Task: estimate the GGA-PBE result for monoclinic Al3GaSc2Si4Ta2 (C2, monoclinic).
Answer: shortest distance from Ga to its first shell of neighbours 2.692 Å and longest distance from Ga to its first shell of neighbours 3.452 Å